{"compound": "In2Se5", "space_group": "C2/m", "method": "DD-r2SCANH with spin-orbit coupling", "calculated band gap [eV]": 1.61}
{"compound": "ZnInGeAs3", "space_group": "Cm", "method": "r2SCAN", "net moment [μB/atom]": 0.00}
{"compound": "CaGe4O9", "space_group": "C2", "method": "r2SCANh", "calculated least direct gap [eV]": 5.03, "density [g/cm³]": 4.68, "energy above competing phases [meV/atom]": 26, "measured": "CaGe4O9 (hexagonal): density = 4.61 g/cm³"}
{"compound": "IrNiMg", "space_group": "#74", "method": "r2SCAN", "energy of formation [eV/atom]": -0.27}
{"compound": "ordered BeTe0.6Se0.4", "space_group": "#119", "method": "HSE06", "calculated band gap [eV]": 2.67}
{"compound": "Ti3SiN2", "space_group": "#194", "method": "r2SCAN", "root-mean-square Fermi velocity [10⁵ m/s]": 3.33, "plasma frequency along a [eV]": 3.23, "plasma frequency along b [eV]": 3.23, "plasma frequency along c [eV]": 2.99}
{"compound": "Na2PbB2O6 (0001)", "space_group": "#148", "method": "r2SCAN", "surface energy [J/m2]": 0.40}
{"compound": "Pb2Mg2Ba", "space_group": "#129", "method": "r2SCAN", "shear modulus [GPa]": 22, "Young's modulus [GPa]": 56}
{"compound": "ordered In0.75Ga0.25Sb", "space_group": "#215", "method": "Meep, on r2SCAN", "wire-grid extinction ratio at 193 nm [dB]": 8.4, "wire-grid transmittance at 193 nm [%]": 28}
{"compound": "Pd5Ge2", "space_group": "#15", "method": "r2SCAN", "bulk modulus [GPa]": 144}
{"compound": "Fe5Si (01-12)", "space_group": "#164", "method": "r2SCAN", "surface energy [J/m2]": 2.28}
{"compound": "V2ScO6", "space_group": "#14", "method": "r2SCAN+U", "remark": "the magnetic order is undecided", "net moment [μB/atom]": 0.11}